Calculated properties

Crystal; Space group; System; Method; Remark; Result
wurtzite AlN; -; Pd-for-Al substitution (PdAl), charge 0, spin 3/2, about C3v symmetry, nucleus: Al with 4 N at 1.88 to 1.89 Å, 3.11 Å from the atom with the most spin, mean of 3 alike; hybrid DFT (HSE06); -; "aluminum-27 nuclear quadrupole coupling eQV_zz/h 2.18 MHz; EFG asymmetry (V_xx − V_yy)/V_zz 0.18; integrated spin magnetization in the atom's Voronoi volume 0.006 electrons; d-orbital spin population in the atom's PAW sphere 0.003 electrons"
alpha-Al₂O₃; R3̄c; Ta interstitial defect (Taᵢ), charge -1, spin 1, about C1 symmetry, nucleus: Al with 3 O at 1.78 to 1.90 Å, 2.61 Å from the atom with the most spin; hybrid DFT (HSE06); "this charge is never the stable one; the ground state is unsure"; "aluminum-27 nuclear quadrupole coupling eQV_zz/h -12.5 MHz; EFG asymmetry (V_xx − V_yy)/V_zz 0.13; integrated spin magnetization in the atom's Voronoi volume 0.093 electrons; s-projected spin magnetization within the atom's PAW sphere 0.010 electrons; atomic p spin population ρ_p (PAW sphere) 0.018 electrons; d-orbital spin population in the atom's PAW sphere 0.009 electrons"
C; Fd-3m; Al on C's site next to a vacancy of C, charge 0, spin 1/2, about Cs symmetry, nucleus: Al with 6 C at 1.98 to 2.06 Å, part of the defect, 2.06 Å from the atom with the most spin; r2SCAN on HSE06 geometries; -; "aluminum-27 nuclear quadrupole coupling eQV_zz/h 2.25 MHz; integrated spin magnetization in the atom's Voronoi volume 0.020 electrons"
HfO₂; Pca2₁; Al-for-Hf substitution next to an Y-for-Hf substitution (AlHf–YHf), charge -1, spin 1/2, about C1 symmetry, nucleus: Al with 6 O at 1.90 to 2.04 Å, part of the defect, 1.9 Å from the atom with the most spin; r2SCAN on HSE06 geometries; "this charge is never the stable one; the electron may be partly the host's own"; "aluminum-27 nuclear quadrupole coupling eQV_zz/h -4.57 MHz; integrated spin magnetization in the atom's Voronoi volume -0.010 electrons"